Computed values

## C₂CoEr (space group Amm2, No. 38), neutral V_C, C-rich
r²SCAN results
formation energy: 1.64 eV

## B20 FeSi, (111) surface plane, Fe termination above 3 Si
r²SCAN results
work function: 4.31 eV